Calculated properties

formula & space group & functional & volume per atom [Å3/atom] \\
\hline
orthorhombic niobium diboride & #65 & RPBE & 10 \\
rhombohedral ScAlIn$_{2}$O$_{6}$ & #146 & GGA-PBEsol & 11 \\